Calculated properties

Within r2SCAN, Cs₄TlBr₅ [R-3m, No. 166] is found to have an electronic contribution to the dielectric constant from r2SCAN of 3.34.
elpasolite Cs2NaYF6 [Fm-3m] was studied in r2SCAN, where its electronic contribution to the dielectric constant from r2SCAN equals 2.24.
delafossite CuCoO₂ [R-3m, No. 166] was studied in r2SCAN, where its electronic contribution to the dielectric constant from r2SCAN equals 10.44.
Cs₂NiPt₂Se₄ [Fmmm, No. 69] was studied in r2SCAN, where its electronic contribution to the dielectric constant from r2SCAN equals 6.58.
CaHI [P4/nmm, No. 129] was studied in r2SCAN, where its electronic contribution to the dielectric constant from r2SCAN equals 4.18.
Y₂NbReN₆ [R3, No. 146] was studied in r2SCAN, where its electronic contribution to the dielectric constant from r2SCAN equals 11.46.
Within r2SCAN, KTl₃Cl₄ [Pm-3m, No. 221] is found to have an electronic contribution to the dielectric constant from r2SCAN of 3.77.
Within r2SCAN, KAg₃S₂ [Fd-3m, No. 227] is found to have an electronic contribution to the dielectric constant from r2SCAN of 5.63.
Y(CO₃)(OH)·H₂O [P2₁, No. 4] was studied in r2SCAN, where its electronic contribution to the dielectric constant from r2SCAN equals 2.74.
PbSc₂S₄ [Pnma, No. 62] was studied in r2SCAN, where its electronic contribution to the dielectric constant from r2SCAN equals 8.56.
Al₃PSe₃ [Pc, No. 7] was studied in r2SCAN, where its electronic contribution to the dielectric constant from r2SCAN equals 5.94.
NaLi2GaP2 [Pmc21] was studied in r2SCAN, where its electronic contribution to the dielectric constant from r2SCAN equals 8.20.
Within r2SCAN, Ruddlesden–Popper Cs2SnI2Cl2 [I4/mmm] is found to have an electronic contribution to the dielectric constant from r2SCAN of 4.07.
Within r2SCAN, CaHgO₂ [R-3m, No. 166] is found to have an electronic contribution to the dielectric constant from r2SCAN of 3.85.
Within r2SCAN, Si(OH)₄ [I4₁/a, No. 88] is found to have an electronic contribution to the dielectric constant from r2SCAN of 2.07.
Within r2SCAN, YBiTe₃ [R3m, No. 160] is found to have an electronic contribution to the dielectric constant from r2SCAN of 13.20.
Within r2SCAN, LiLuO₂ [I4₁/amd, No. 141] is found to have an electronic contribution to the dielectric constant from r2SCAN of 3.65.
SrPa2O6 [P-31m] was studied in r2SCAN, where its electronic contribution to the dielectric constant from r2SCAN equals 3.82.
Within r2SCAN, Li₂CdGeSe₄ [I-42m, No. 121] is found to have an electronic contribution to the dielectric constant from r2SCAN of 5.56.
CaBeO₂ [P3₁21, No. 152] was studied in r2SCAN, where its electronic contribution to the dielectric constant from r2SCAN equals 3.22.
Within r2SCAN, LiLaB₂O₅ [C222₁, No. 20] is found to have an electronic contribution to the dielectric constant from r2SCAN of 3.14.
KAlICl₃ [P2₁/c, No. 14] was studied in r2SCAN, where its electronic contribution to the dielectric constant from r2SCAN equals 2.53.
NaAgC₂ [P4/mmm, No. 123] was studied in r2SCAN, where its electronic contribution to the dielectric constant from r2SCAN equals 3.88.
Within r2SCAN, As4OS3·H2O [P1] is found to have an electronic contribution to the dielectric constant from r2SCAN of 4.84.